DFT results

formula & symmetry & system & functional & remark & computed smallest direct gap [eV] \\
\hline
Ge2PBr & - & freestanding sheet & HSE03 & - & 1.606 \\
KLiSnN2 & P-4m2 & (100)-plane biaxial strain: -0.5% & HSE06@PBE & - & 1.724 \\
ordered Sn0.5Si0.5O2 & R-3m & at p = 4 GPa & HSE06@PBE & - & 5.054 \\
ordered GeS0.25Te0.75 & Pm & +2% strain applied along the [001] axis & GW (G0W0 from PBE) & doubtful: the step to a band edge, which was taken from another method's bands, may not hold here & 0.454 \\